Calculated properties

monoclinic LiEuB3S6 (space group Cc) by PBE+U → total magnetic moment per atom 0.64 μB/atom
tetragonal CoPdGe (space group P4/nmm) by r²SCAN → total magnetic moment per atom 0.29 μB/atom
rhombohedral Ni3TeO6 (space group R3), -1% biaxial strain in the (0001) plane by SCAN → total magnetic moment per atom 0.20 μB/atom
trigonal EuGeN2 (space group P3m1), +2.4% uniaxial strain along [1-100] by r²SCAN → total magnetic moment per atom 1.67 μB/atom
Mn4N (space group Pm-3m) by PW91 (remark: doubtful) → total magnetic moment per atom 0.29 μB/atom; vs lab value: saturation moment per atom = 0.2 μB
cubic Ag3CdNiSe4 (space group P-43m), +0.5% uniaxial strain along [001] by DFT-LDA → total magnetic moment per atom 0.10 μB/atom
orthorhombic RbMnTiF7 (space group Cmcm) by r²SCAN → total magnetic moment per atom 0.50 μB/atom
Fe3Ir4Ni2Si3 (space group P-3m1) by DFT-LDA → total magnetic moment per atom 0.84 μB/atom